First-principles data

Nb5Se8 [C2/m, monoclinic]
functional: r²SCAN+rVV10
net spin moment: 0.00 μB/atom

Ru(HF2)F4 [P-1, triclinic]
functional: r²SCAN+rVV10
net spin moment: 0.00 μB/atom